DFT results

crystal; system; theory; remark; step formation energy per period [meV]; step formation energy per length [meV/Å]
molybdenum disilicide (MoSi2); surface step with line direction [001] on the (110) plane, C11b structure, unreconstructed, one layer high, from the vicinal (320) surface with terraces 11.3 Å wide; RPBE on rescaled PBEsol geometries; the same calculation in r2SCAN+rVV10 missed its lab check; 986; 124.8